We ran DFT (PBEsol) on a neutral tin-on-silver antisite defect (12-fold site) in Ag₅InSn in No. 123 (28-atom cell) (remark: doubtful) and found that its electronic DOS in a window of about ±0.4 eV centered on the Fermi energy is 0.329 states/eV per atom.
When lanthanum on the vanadium site (12-fold site) in V₅Se₄ in No. 87 (1 in 15) is calculated with r2SCAN-L, the electronic DOS in a window of about ±0.4 eV centered on the Fermi energy is 0.880 states/eV per atom.
We ran r2SCAN meta-GGA on Pt3Ag5 in P4/mmm (remark: doubtful) and found that its electronic DOS in a window of about ±0.4 eV centered on the Fermi energy is 0.698 states/eV per atom.
We ran DFT-LDA on a neutral tellurium interstitial in CaIn₂SnTe₄ in No. 10 (32-atom cell) and found that its electronic DOS in a window of about ±0.4 eV centered on the Fermi energy is 0.388 states/eV per atom.
When a neutral tin monovacancy in LaAu₅Ga₂Sn in No. 123 (36-atom cell) is calculated with AM05, the electronic DOS in a window of about ±0.4 eV centered on the Fermi energy is 0.380 states/eV per atom.
When La2Pd4InAl in P-3m1 is calculated with rSCAN, the electronic DOS in a window of about ±0.4 eV centered on the Fermi energy is 0.522 states/eV per atom.
When germanium on the gallium site in V₃GaC₂ in No. 194 (1 in 8) is calculated with r2SCAN meta-GGA, the electronic DOS in a window of about ±0.4 eV centered on the Fermi energy is 0.536 states/eV per atom.
When Rh4Ni2In2BC in I4/mmm is calculated with HSE06 hybrid DFT (remark: doubtful: the average over energy may be far from the value at the Fermi level itself, and can even change the other way), the electronic DOS in a window of about ±0.4 eV centered on the Fermi energy is 0.284 states/eV per atom.
When a neutral zirconium-on-molybdenum antisite defect in C15 ZrMo₂ in No. 227 (24-atom cell) is calculated with HSEsol, the electronic DOS in a window of about ±0.4 eV centered on the Fermi energy is 0.461 states/eV per atom.
We ran r2SCAN+D3(BJ) on V₃Mo₃Si₂ in No. 155 and found that its electronic DOS in a window of about ±0.4 eV centered on the Fermi energy is 0.454 states/eV per atom.
We ran HSE06 hybrid DFT on nickel on the chromium site in Zr₂CrZn in No. 123 (1 in 8) and found that its electronic DOS in a window of about ±0.4 eV centered on the Fermi energy is 0.532 states/eV per atom, its spin polarisation of the electronic states near the Fermi level is -16.03 %, its net spin magnetization integrated over the cell is 18.11 μB and its largest local magnetic moment (spin contribution) is 3.707 μB.
We ran r2SCAN meta-GGA on HfZr2MoN4 in P3m1 and found that its electronic DOS in a window of about ±0.4 eV centered on the Fermi energy is 0.504 states/eV per atom.
When a neutral vanadium monovacancy in Hf₂NbVN₄ in No. 8 (32-atom cell) is calculated with r2SCAN+SOC, the electronic DOS in a window of about ±0.4 eV centered on the Fermi energy is 0.246 states/eV per atom.
We ran TASK on Ca2Pt3AgGe4 in P-4m2 and found that its electronic DOS in a window of about ±0.4 eV centered on the Fermi energy is 0.378 states/eV per atom.
We ran DFT (PBEsol) on silicon on the germanium site in MgLu₂Ge₂ in No. 127 (1 in 12) and found that its electronic DOS in a window of about ±0.4 eV centered on the Fermi energy is 0.305 states/eV per atom.
We ran HISS on PbO₂ in No. 62 (remark: doubtful: the average over energy may be far from the value at the Fermi level itself, and can even change the other way) and found that its electronic DOS in a window of about ±0.4 eV centered on the Fermi energy is 0.002 states/eV per atom.
We ran DFT-LDA on PtSeTe in No. 164 and found that its electronic DOS in a window of about ±0.4 eV centered on the Fermi energy is 0.357 states/eV per atom.
We ran SG4 on a neutral nickel monovacancy (next to 2 Ni, 2 Pd and 6 Si) in PdNi₇Ge₂Si₆ in No. 6 (32-atom cell) and found that its electronic DOS in a window of about ±0.4 eV centered on the Fermi energy is 0.315 states/eV per atom.
When gold on the zinc site in BaIrNiZn in No. 160 (1 in 8) is calculated with DFT (PBEsol), the electronic DOS in a window of about ±0.4 eV centered on the Fermi energy is 0.704 states/eV per atom.
We ran DFT (PBEsol) on Lu substituting for La in LaAu3As2 in P-1 (1 in 4) and found that its electronic DOS in a window of about ±0.4 eV centered on the Fermi energy is 0.222 states/eV per atom.
When B substituting for C in Zr4CN3 in P-1 (1 in 4) is calculated with HISS, the electronic DOS in a window of about ±0.4 eV centered on the Fermi energy is 0.226 states/eV per atom.
We ran r2SCAN meta-GGA on Mn₆Ge₂P in No. 189 and found that its electronic DOS in a window of about ±0.4 eV centered on the Fermi energy is 0.484 states/eV per atom, its spin polarisation of the electronic states near the Fermi level is -45.79 % and its largest local magnetic moment (spin contribution) is 3.182 μB.
We ran DFT (PBEsol) on TiTa2Si4Ge2 in P1 and found that its electronic DOS in a window of about ±0.4 eV centered on the Fermi energy is 0.280 states/eV per atom and its ΔE_mix vs. C222 TiTa₂Ge₆ and C222 TiTa₂Si₆ is 16.00 meV/atom.
When Ti₂FeIr₂PdAl₂ in No. 115 is calculated with r2SCAN meta-GGA, the electronic DOS in a window of about ±0.4 eV centered on the Fermi energy is 0.440 states/eV per atom, the spin polarisation of the electronic states near the Fermi level is 23.23 % and the largest local magnetic moment (spin contribution) is 1.629 μB.